LAK on r²SCAN geometries gives an O atom (neighbours Zn at 1.94 Å (which has 4 O), In at 2.03 Å (5 O), In at 2.08 Å (3 O); 3.32 Å from the defect) at interstitial H (charge -1; as H on metal; nearest metals In at 1.7 Å, Zn at 2.8 Å, Ga at 3.6 Å and Ga at 3.8 Å) in amorphous InGaZnO₄ with a low mass density of 4.75 g cm⁻³ (remark: such values missed their lab check; a learned potential made the glass; usually not the lowest form at this charge) a quadrupole coupling C_Q of ¹⁷O of 4.52 MHz and a field-gradient asymmetry η of 0.34.